Simulation summary

Compound & Space group & Case & Method & Remark & Result & lab value \\
\hline
Ni$_3$Al (trinickel aluminide) & Fm$\bar{3}$m & - & DFT (PBE) & - & average Fermi velocity 3.015 10⁵ m/s & - \\
PtTiSi & F$\bar{4}$3m & - & optB88-vdW & - & average Fermi velocity 1.879 10⁵ m/s; highest spin magnetic moment among all atomic sites 0.193 Bohr magnetons & - \\
α′-Ag$_3$In & Pm$\bar{3}$m & +0.8% biaxial strain parallel to (111) & PBE+D3(BJ) & - & average Fermi velocity 12.08 10⁵ m/s; mean in-plane stress σ$_∥$ (positive = tensile) 0.711 GPa & - \\
OsPt$_2$Ni & P4/mmm & - & DFT (PBEsol) & doubtful & average Fermi velocity 3.348 10⁵ m/s & - \\
Ni & I4/mmm & - & DFT (LDA) & - & average Fermi velocity 3.199 10⁵ m/s; highest spin magnetic moment among all atomic sites 0.604 Bohr magnetons & Ni (fcc, Fm-3m): ordered moment 0.6 μB (for Ni, 0 K, neutron diffraction) \\
CeCuBi & F$\bar{4}$3m & - & DFT (PBEsol) & - & average Fermi velocity 0.996 10⁵ m/s; highest spin magnetic moment among all atomic sites 0.168 Bohr magnetons & - \\
NiAs-type PtPb & - & - & DFT (r2SCAN) & doubtful & average Fermi velocity 8.250 10⁵ m/s & - \\
MoAg & Pm$\bar{3}$m & - & PW91 & doubtful & average Fermi velocity 3.945 10⁵ m/s & - \\
ScInSiS & P3m1 & - & PBE+D3(BJ) & - & average Fermi velocity 2.623 10⁵ m/s; modulus of rigidity (Hill average) 22.54 GPa; Young's modulus (Voigt–Reuss–Hill average) 59.31 GPa; elastic stiffness c11 91.09 GPa; elastic stiffness c12 56.34 GPa; elastic stiffness c13 15.44 GPa & - \\
CuInO$_2$ (copper indium oxide) & R$\bar{3}$m & at p = 20 GPa & DFT (PBE) & - & average Fermi velocity 1.898 10⁵ m/s & - \\
BiSi3 & Im-3m & +2% biaxial strain in the (001) plane, other dimensions held & DFT (PBEsol) & doubtful & average Fermi velocity 8.826 10⁵ m/s & - \\
YGa3 & Pm-3m & - & WC & doubtful & average Fermi velocity 7.641 10⁵ m/s & - \\
In (indium metal) & I4/mmm & - & DFT (LDA) & doubtful & average Fermi velocity 14.62 10⁵ m/s & - \\
MgAg & R$\bar{3}$m & -4.5% biaxial strain parallel to (0001) & DFT (LDA) & doubtful & average Fermi velocity 10.67 10⁵ m/s & - \\
CuAlO$_2$ (copper(I) aluminate) & P4mm & - & DFT (PBEsol) & - & average Fermi velocity 1.726 10⁵ m/s & - \\
ZrN (zirconium mononitride) & P6$_3$/mmc & - & SCAN & doubtful & average Fermi velocity 4.702 10⁵ m/s & - \\
Sn3Sb & Pm & on the lattice of Bi3Sb & DFT (PBE) & doubtful & average Fermi velocity 7.320 10⁵ m/s & - \\
In3La & Pm-3m & - & DFT (PBE) & doubtful & average Fermi velocity 5.592 10⁵ m/s & - \\
SbAlPAs & Pmm2 & - & DFT (PBEsol) & doubtful & average Fermi velocity 8.181 10⁵ m/s & - \\
CuHf & Pm-3m & - & DFT (r2SCAN) & - & average Fermi velocity 2.593 10⁵ m/s; highest spin magnetic moment among all atomic sites 0.000 Bohr magnetons & - \\
L10 AuCu & P4/mmm & +1% biaxial strain in the (001) plane & DFT (LDA) & doubtful & average Fermi velocity 9.481 10⁵ m/s; elastic strain energy 1.532 meV per atom & - \\
CuPdNiZn & F$\bar{4}$3m & - & DFT (PBE) & - & average Fermi velocity 6.973 10⁵ m/s & - \\
B2 LiAg & - & - & PW91 & doubtful & average Fermi velocity 9.109 10⁵ m/s & - \\
L1₂-ordered Pt$_3$Ag & - & under biaxial strain of +1.5% in the (110) plane, other dimensions fixed & WC & doubtful & average Fermi velocity 3.888 10⁵ m/s & - \\
NiAs (nickel monoarsenide) & Fm$\bar{3}$m & - & DFT (PBE) & doubtful & average Fermi velocity 7.884 10⁵ m/s & - \\
CdAl & Pm$\bar{3}$m & - & DFT (LDA) & doubtful & average Fermi velocity 15.55 10⁵ m/s; structural energy difference relative to the Fd$\bar{3}$m form 29.25 meV per atom & - \\
TlSe (thallium monoselenide) & P6$_3$/mmc & starting prototype: NiAs & MS2 & doubtful & average Fermi velocity 7.238 10⁵ m/s & - \\
ZrBr (zirconium(I) bromide) & R$\bar{3}$m & - & PBE+D3(BJ) & - & average Fermi velocity 1.946 10⁵ m/s & - \\
alpha-manganese(II) telluride & - & -2% biaxial strain parallel to (0001) & PBE+rVV10L & - & average Fermi velocity 3.225 10⁵ m/s; highest spin magnetic moment among all atomic sites 3.895 Bohr magnetons & unstrained MnTe (NiAs type, P63/mmc): ordered moment 5 μB (for Mn) \\
TlGaBi$_2$ & P$\bar{4}$m2 & - & DFT (PBEsol) & - & average Fermi velocity 6.315 10⁵ m/s & - \\
FeCoPtNi & Pmmm & -0.75% axial strain in the [010] direction & RPBE & doubtful & average Fermi velocity 3.833 10⁵ m/s & - \\
Ru$_3$Si & Fm$\bar{3}$m & same cell size and shape as Fe$_3$Si & DFT (PBEsol) & - & average Fermi velocity 2.642 10⁵ m/s; intraband plasma frequency ω$_p$ (isotropic average) 5.463 eV; direction-averaged ρλ 5.476 10⁻¹⁶ Ω m² & - \\